r²SCAN gives YCuSn (P63/mmc, #194) an elastic shear modulus of 49 GPa and an elastic modulus (E) of 122 GPa.
r²SCAN predicts that CsAgSiAs2 (Cmme, #67) has an elastic shear modulus of 10 GPa and an elastic modulus (E) of 26 GPa.
PBE gives Y2AuIn (P4/mmm) an elastic shear modulus of 31 GPa and an elastic modulus (E) of 81 GPa.
r2SCAN+rVV10 predicts that TlLuZr3S8 (P-3m1) has an elastic shear modulus of 17 GPa and an elastic modulus (E) of 43 GPa.
r2SCAN+rVV10 gives Ba2H2B2O5(OH)2 (C2, #5) an elastic shear modulus of 40 GPa and an elastic modulus (E) of 100 GPa.
r²SCAN predicts that La2ZnSb4 (I-4m2, #119) has an elastic shear modulus of 32 GPa and an elastic modulus (E) of 82 GPa.
r²SCAN predicts that KBaRh4As4 (Cmmm, #65) has an elastic shear modulus of 38 GPa and an elastic modulus (E) of 96 GPa.
r2SCAN+rVV10 predicts that Rb3Mo7S14F3 (P-1, #2) has an elastic shear modulus of 17 GPa and an elastic modulus (E) of 46 GPa.
r²SCAN predicts that YbAcBe2Si2 (P63/mmc) has an elastic shear modulus of 65.2 GPa and an elastic modulus (E) of 151 GPa.
r²SCAN gives Li4SrEuPb2 (R-3m) an elastic shear modulus of 22.2 GPa and an elastic modulus (E) of 54 GPa.
r2SCAN+rVV10 predicts that Cu3TeS3I (R3m, #160) has an elastic shear modulus of 12 GPa and an elastic modulus (E) of 33 GPa.
r²SCAN gives CuGaGeS4 (I-4, #82) an elastic shear modulus of 31 GPa and an elastic modulus (E) of 77 GPa.
r²SCAN gives Heusler GdAg2In an elastic shear modulus of 25 GPa and an elastic modulus (E) of 69 GPa.
PBE gives PrNiGe2 (Cmcm, #63) an elastic shear modulus of 48.1 GPa and an elastic modulus (E) of 123 GPa.
r2SCAN+rVV10 predicts that Na3Ni11Co3O28 (P1, #1) (treated as non-magnetic) has an elastic shear modulus of 38.2 GPa and an elastic modulus (E) of 96.5 GPa.
r2SCAN+U predicts that Cr2Os3O10 (P42/mnm, #136) has an elastic shear modulus of 100 GPa and an elastic modulus (E) of 265 GPa.
r²SCAN predicts that copper aluminum disulfide (Pna21, #33) has an elastic shear modulus of 38 GPa and an elastic modulus (E) of 98 GPa.
PBE predicts that CeIrPtB (P3212, #153) has an elastic shear modulus of 34.5 GPa and an elastic modulus (E) of 97 GPa.
r2SCAN+rVV10 gives Ti2N2IF (C2/c, #15) an elastic shear modulus of 25 GPa and an elastic modulus (E) of 64 GPa.
r²SCAN gives TlCuZrS3 (Cmcm, #63) (treated as non-magnetic) an elastic shear modulus of 27 GPa and an elastic modulus (E) of 68 GPa.
r²SCAN predicts that PaGeO4 (I41/amd, #141) has an elastic shear modulus of 60 GPa and an elastic modulus (E) of 161 GPa.
r²SCAN predicts that Mn3CoPd2As3 (Amm2, #38) has an elastic shear modulus of 36 GPa and an elastic modulus (E) of 96.6 GPa.
r²SCAN gives Ni4ZnP3 (Pm, #6) an elastic shear modulus of 64 GPa and an elastic modulus (E) of 168 GPa.
PBE gives Si5B2Se (I-42m) an elastic shear modulus of 71 GPa and an elastic modulus (E) of 173 GPa.
r2SCAN+U predicts that BeTi2O3 (P-62m, #189) has an elastic shear modulus of 100 GPa and an elastic modulus (E) of 248 GPa.
PBE gives vanadium (Im-3m, #229) an elastic shear modulus of 35 GPa and an elastic modulus (E) of 100 GPa. In the lab, it shows a shear modulus of 46.7 GPa (A2) and a Young's modulus of 130 GPa (bcc).
r²SCAN gives Gd2Rh3Ir (R-3m, #166) an elastic shear modulus of 69 GPa and an elastic modulus (E) of 183 GPa.
r²SCAN predicts that YAg2 (I4/mmm, #139) has an elastic shear modulus of 32 GPa and an elastic modulus (E) of 85 GPa.
r2SCAN+rVV10 predicts that Ag2CdSnSe4 (Pmn21, #31) has an elastic shear modulus of 11 GPa and an elastic modulus (E) of 32 GPa.
r²SCAN predicts that CsGaSi3As4 (Cm, #8) has an elastic shear modulus of 20 GPa and an elastic modulus (E) of 51 GPa.
r2SCAN+rVV10 gives spinel Lu2CdS4 an elastic shear modulus of 25 GPa and an elastic modulus (E) of 68 GPa.
r²SCAN gives SrEuRu4Ge4 (P4/mmm, #123) an elastic shear modulus of 59 GPa and an elastic modulus (E) of 146 GPa.